Within MVS, the (001) surface of Mg-La-Pd compound Mg<sub>2</sub>LaPd (space group Cmcm) (d<sub>slab</sub> = 12.4 Å) is found to have a calculated band gap of 0.00 eV.
Within r²SCAN, the neutral chlorine self-interstitial in Cs<sub>2</sub>SnCl<sub>4</sub>Br<sub>2</sub> (space group I4/mmm) (supercell size: 36 atoms) is found to have a max. displacement of host atoms of 0.887 Å.
The (11-20) surface of cesium lithium chromium bromide Cs<sub>2</sub>LiCrBr<sub>6</sub> (space group P-3m1) (d<sub>slab</sub> = 11.2 Å) was studied in PBEsol, where its total magnetic moment per atom equals 0.30 Bohr magnetons per atom.
Within MACE-MPA-0 (machine-learned potential), a sulfur atom occupying a nitrogen lattice site (next to 2 Ru) in lanthanum ruthenium nitride La<sub>2</sub>RuN<sub>3</sub> (space group Immm) (1 out of 15) is found to have an energy of substitution of 0.41 eV.
Within PBEsol, a platinum atom occupying an aluminum lattice site in 2H-AgAlO<sub>2</sub> (1 out of 8) (remark: doubtful) is found to have a total spin moment m<sub>s</sub> of the cell of 0.178 μB and a largest local magnetic moment (spin contribution) of 0.072 μB.
Within r²SCAN, Ga substituting for Au (site 3 of 4) in PdAu9Ag2 (space group P4/mmm) (1 in 36) is found to have a near-Fermi-level density of states (DOS, window half-width ≈ 0.4 eV) of 0.274 states/eV per atom.
Within r²SCAN, a slab cut parallel to the (001) plane of Sr<sub>2</sub>SbBr (thickness ≈ 10 Å, indexed as {100} in the underlying cubic cell, Bi substituted for the outermost Sb) is found to have a VBM depth below vacuum of 4.01 eV.
Pt2CuGa (space group I4/mmm) was studied in optB86b-vdW, where its near-Fermi-level density of states (DOS, window half-width ≈ 0.2 eV) equals 0.251 states/eV per atom and its average Fermi velocity equals 9.644 10⁵ m/s.
Within PET-MAD-S 1.6 (machine-learned potential), MgIn<sub>2</sub>Po<sub>4</sub> (space group I-42m) is found to have a frequency of the lowest Γ-point optical mode (negative values denote imaginary frequencies) of 36.54 cm⁻¹.
Within r²SCAN, Y4TaN5 (space group I4) is found to have a unit-cell parameter a of 7.505 Å and a c lattice constant of 4.859 Å.
Within PET-OMAD-S (machine-learned potential), neutral boron in an interstitial position in lanthanum gallium antimonide La<sub>2</sub>GaSb<sub>4</sub> (space group P-4m2) (vs. pure elements, 28 atoms/cell) (remark: doubtful: it relaxed to a cell whose proportions differ from the given one's by over 8%) is found to have an energy of formation of 2.09 eV.
A vanadium atom occupying a molybdenum lattice site in Mo-Cr-Fe compound Mo<sub>2</sub>Cr<sub>3</sub>Fe (space group R-3m) (1 out of 8) was studied in mTASK, where its near-Fermi-level density of states (DOS, window half-width ≈ 0.4 eV) equals 1.201 states/eV per atom.
The (010) surface of Au-Sn-Bi compound Au<sub>6</sub>Sn<sub>3</sub>Bi (space group Cmc2<sub>1</sub>) (d<sub>slab</sub> = 10.8 Å) was studied in PBEsol, where its average nearest-neighbour interatomic distance equals 2.748 Å, its film thickness t from the outermost nuclear positions equals 9.217 Å and its shortest nearest-neighbor distance equals 2.668 Å.
Zr<sub>3</sub>Ge<sub>3</sub>N<sub>8</sub> (space group Imm2) was studied in DD-r²SCANH, where its calculated widest gap in the density of states around E<sub>F</sub> equals 1.896 eV and its calculated gap between the highest occupied and lowest unoccupied levels equals 1.896 eV.
La3Cu (space group Imm2) was studied in WC, where its near-Fermi-level density of states (DOS, window half-width ≈ 0.2 eV) equals 1.189 states/eV per atom and its average Fermi velocity equals 2.568 10⁵ m/s.
WMo<sub>3</sub>P<sub>6</sub>As<sub>2</sub> (space group Cm) was studied in r²SCAN, where its average distance from As to its 4 nearest neighbors equals 2.495 Å.
Within MS0, a neutral selenium-on-sulfur antisite (next to 1 Ta and 2 W) in TaW<sub>3</sub>S<sub>4</sub>Se<sub>4</sub> (space group Pmm2) (vs. pure elements, 24 atoms/cell) (remark: doubtful: it includes the strain energy of another functional's geometry) is found to have an energy of formation of 0.45 eV.
The (001) surface of beryllium thallium bromide BeTlBr<sub>3</sub> (space group C2/m) (d<sub>slab</sub> = 16.3 Å) was studied in HSE06, where its calculated smallest direct gap equals 4.844 eV.
the zirconium titanium iodide ZrTiI<sub>4</sub> (space group Cm) was studied in r²SCAN+D3(BJ), where its unit-cell parameter a equals 15.03 Å, its cell parameter along the b axis equals 3.744 Å, its c lattice constant equals 6.761 Å, its density equals 5.758 g/cm3, its average nearest-neighbour interatomic distance equals 2.856 Å and its lattice parameter β (conventional cell) equals 101.4 deg.
The (110) surface of Rh-Au compound RhAu<sub>8</sub> (space group I4/mmm) (d<sub>slab</sub> = 12.1 Å) was studied in HSE06, where its workfunction equals 5.06 eV.
Within r²SCAN, TiMo<sub>3</sub>S<sub>2</sub>Se<sub>6</sub> (space group P3m1) is found to have a near-Fermi-level density of states (DOS, window half-width ≈ 0.4 eV) of 0.124 states/eV per atom.
Within LDA, Ta4Mo3 (space group R3m) is found to have a near-Fermi-level density of states (DOS, window half-width ≈ 0.4 eV) of 0.813 states/eV per atom.
Within PBEsol, the (100) surface of iridium silver germanide IrAgGe<sub>2</sub> (space group Pmn2<sub>1</sub>) (d<sub>slab</sub> = 5.5 Å) is found to have a surface energy per unit area of 1.07 J/m².
The (110) surface of Nb-V-Mo compound NbV<sub>2</sub>Mo (space group P4/mmm) (d<sub>slab</sub> = 8.7 Å) was studied in PBEsol, where its near-Fermi-level density of states (DOS, window half-width ≈ 0.2 eV) equals 1.170 states/eV per atom.